DFT results

* orthorhombic antimony(III) selenide, (100) surface plane, Se termination above Sb, from the bulk band edges: r2SCAN+rVV10 electron affinity 4.44 eV; vs experiment: Sb2Se3 (Pnma): electron affinity = 4.15 eV
* BiInO3 [Pna21], O vacancy, site 4a at 0.17 0.16 0.23: DD-RSH-CAM (remark: further charges may be stable) E(+2/0) - E_VBM 2.83 eV, E_CBM - E(+2/0) 1.97 eV
* CdMg₃Te₄ [P4̄3m, no. 215], Cd antisite on the Te site (CdTe): r2SCAN+rVV10 with HSE06 band edges no-phonon line energy for hole trapping by the defect in charge state +1 1.44 eV, dFC (hole capture, initial charge state +1) 0.71 eV, luminescence band maximum for radiative capture of a hole by the defect with charge +1 0.73 eV, 300 K emission peak width (FWHM) for capture of a VBM hole by the +1 charge state 0.46 eV
* scheelite calcium tungsten oxide, self-trapped hole (STH): r²SCAN polaron self-trapping energy 0.46 eV, Et − Ev 1.58 eV, structural distortion energy ΔE_dist 1.12 eV